Computed values

formula & system & functional & remark & trap energy ET − EV for the +4/+2 transition, with respect to the a-In₂O₃ valence band [eV] \\
\hline
O vacancy plus added NH near the interface between amorphous HfO₂ and the amorphous In₂O₃ beneath it & 0.6 Å from interface 1 on the amorphous In₂O₃ side & r²SCAN & one site in one model; the glass itself may hold the carrier; the passivant doesn't stay bonded at the defect; includes a wider rearrangement of the stack; the same calculation in HSE06 missed its lab check & 0.56 \\